[r²SCAN+rVV10] Si(110), with one H on each top Si atom, etch step (*Si)SiF3 + F2(g) → *SiF + SiF4(g) (F2 breaking the last Si-Si back bond; once the site has reacted with 2 HF), 1.25 nm² cell (remark: its k-points omit Γ, so the gap may be too wide; may include the relief of strain in an etched pit): slab HOMO energy vs. vacuum after reaction, with any gas-phase product removed = -5.40 eV, vacuum-aligned lowest unoccupied level of the product slab, free of gaseous products = -3.31 eV
[DFT (r2SCAN)] OsAl (space group Pm-3m), Ag diffusion by exchange with a vacancy, Al-site species + V_Al pair, chemical-potential range cut off by elemental precipitation or spontaneous vacancies, stability against other compounds not imposed (remark: this method missed its lab check; an upper bound; diffusion in real samples may be far faster): activation energy of diffusion with equilibrium vacancies, Os-rich = 4.84 eV, activation energy of diffusion with equilibrium vacancies, Al-rich = 5.73 eV
[r²SCAN on r²SCAN+rVV10 geometries] vacuum-separated Hf0.5Zr0.5O2 (-111) slab containing 6 cation layers and constructed from the monoclinic structure (space group P21/c), Hf and Zr in alternate planes, 2×1 cell, bare, doped with 2 Y for Hf and 1 O vacancy per 88 Å² cell, dopants in the second cation layer (remark: the same calculation in r2SCAN+rVV10 missed its lab check; includes a move of the O vacancy to the surface): energy of segregation from the film centre (negative if exothermic) = -0.288 eV per Y
[RPBE on rescaled r²SCAN geometries] PtAl2 (space group Fm-3m), free-standing 0.42 nm thick (110) film, 2 atomic layers, 300 K, current along [1-10] (remark: not checked against measurements): ballistic conductance per unit width at E − EF = -0.2 eV = 4.70 G₀/nm, ballistic conductance per unit width at E − EF = -0.1 eV = 4.47 G₀/nm, ballistic conductance per unit width at E − EF = +0.1 eV = 5.44 G₀/nm, ballistic conductance per unit width at E − EF = +0.2 eV = 4.59 G₀/nm
[TASK] Cu on Ga's site near the interface of amorphous SiO2 on amorphous InGaZnO4, 2.8 Å into the amorphous InGaZnO4 from interface 1 (remark: one site in one model; a metastable level in HSE06; the glass itself may hold the carrier; involves a charge at which the stack's own anions bond to each other): trap energy ET − EV for the +1/0 transition, with respect to the a-InGaZnO4 valence band = 0.06 eV
[rev-vdW-DF2] Si out-diffusion at the Al/Ni-terminated NiAl(110) surface, 1.4 Si atoms/nm², from the most stable site 2.15–4.3 Å below the surface to the most stable surface site (remark: not checked against measurements; metastable, as a structure with a displaced host atom lies over 1 eV lower; not the effective barrier, as the route passes a lower minimum that would trap the atom): energy of the saddle point relative to the starting site, without zero-point energy = 0.07 eV
[ωB97M-V/SMD//B3LYP-D4] Si–Ge bond oxidation by aqueous H2O2/HCl in the SiH2(OH)-GeH3 cluster model of SiGe, 3 additional explicit water molecules, 1 M preassociated etchant, stepwise oxidation (remark: this method missed its lab check): electronic energy of the reactant complex relative to the isolated reactants = -36.0 kJ mol⁻¹, electronic energy change from the isolated reactants to the first TS (silicon–oxygen bond formation and 2 hydrogen transfers) = 8.6 kJ mol⁻¹, electronic energy of the adduct intermediate relative to the separated reactants = -12.9 kJ mol⁻¹, electronic energy of the second transition state relative to the separated reactants (Ge-O forms, Si-Ge breaks, O-O breaks and 2 H transfers) = 34.9 kJ/mol, ΔE_elec of the product complex vs. separated reactants = -514.8 kJ mol⁻¹
[r²SCAN+rVV10] adsorbate-free In0.5Ga0.5As(110), etch step HF(g) → F (on 1 Ga) + H (on 1 As) (HF splitting its H-F bond, starting over Ga and As), 1.46 nm² supercell (remark: not checked against measurements; the alloy is an ordered stand-in): energy change on adsorption of the intact reactant (negative if bound) = -0.59 eV, energy of reaction (infinitely separated reactants to product) = -0.71 eV, energy of the same dissociation from the separated reactants to its lowest product found, which may be bonded otherwise than in the equation = -0.93 eV
[rev-vdW-DF2//r²SCAN+rVV10] CF2 adsorbate on a bare m-ZrO2(001) slab, molecularly adsorbed at 0.93 per nm² (remark: not checked against measurements; the surface is metastable, as it has a lower form; at best metastable, as a reacted form is lower in r2SCAN+rVV10; a bond of the surface opens): adsorption energy, negative when adsorption is favourable = -0.78 eV
[r²SCAN+rVV10] antipolar o-Hf0.25Zr0.75O2 (Pbca) with 3.12% Ba cation substitution compensated by 1.56% vacancies on the O sublattice, no applied stress, one SQS realization with cell contents Zr24Hf7BaO63: ECN of Ba = 7.2, mean Ba bond length = 2.616 angstrom, ECN of Zr = 6.6, mean Zr bond length = 2.144 angstrom, ECN of Hf = 6.8, mean Hf bond length = 2.136 angstrom
[HSE06 on r²SCAN geometries] a-GaZnO (Ga:Zn = 1:5), Zn atom (bonded to 4 O; 3.38 Å from the defect) at an O vacancy holding one H (charge +1; as H on metal; the missing O was bonded to 2 Ga and 1 Zn; nearest metals Ga at 1.9 Å, Ga at 2.0 Å, Zn at 2.6 Å, Zn at 3.0 Å and Zn at 3.4 Å) (remark: such values missed their lab check; a learned potential made the glass): ⁶⁷Zn C_Q = 19.8 MHz
[HSE06 on r²SCAN geometries] amorphous In-Ga-Zn-O (In:Ga:Zn = 1:3:6), Ga atom (bonded to 4 O; 3.09 Å from the defect) at interstitial H (charge +1; as a hydroxyl; nearest metals Zn at 2.3 Å, Ga at 2.5 Å, Ga at 2.6 Å, Zn at 2.7 Å and Ga at 3.1 Å) (remark: such values missed their lab check; a learned potential made the glass): ⁷¹Ga quadrupolar coupling constant C_Q = 16.6 MHz
[ωB97M-V/C-PCM//B3LYP-D4] oxidative reaction of CH3C(O)OOH with the Si–Si linkage of the silicon model cluster Si(OH)3–SiH2SiH3 in aqueous medium, 3 extra explicit H2O, [etchant] = 1 M, multistep oxidation pathway (remark: this method missed its lab check): ΔG‡ at 25 °C (maximum rise in G from the reactants or any prior minimum) = 78.4 kJ mol⁻¹, log10 of the per-bond transition state theory rate in s⁻¹ at 25 °C in 1 M etchant = -0.9
[LDA on PBEsol geometries] ruthenium monosilicide (space group Pm-3m), carbon atoms randomly occupying ruthenium lattice sites, 6.1 defects per 100 lattice sites, i.e. 12% of the Ru sublattice (remark: the lattice partly rebuilt itself on relaxing): N(EF) = 0.23 states/(eV atom)
[HSE06 on r²SCAN geometries] a-InZnO (In:Zn = 1:3), H atom (neighbours In at 1.75 Å (which has 4 O), Zn at 1.89 Å (4 O); nearest O at 2.25 and 2.69 Å) at an O vacancy holding two H (charge +2; as one H on metal and a hydroxyl; the missing O was bonded to 3 In and 1 Zn; nearest metals Zn at 1.7 Å, In at 2.0 Å, In at 2.6 Å, In at 3.0 Å and In at 3.6 Å) (remark: such values missed their lab check, which had only other elements; a learned potential made the glass): C_Q(²H) = 0.069 MHz, electric field gradient asymmetry parameter = 0.12
[DFT (r2SCAN)] Ta2N (space group P-31m), interstitial In: Bader charge on In = -0.80 e, In magnetic moment = 0 Bohr magnetons, V_rel = 25.9 Å^3, minimum In-Ta distance = 2.48 angstrom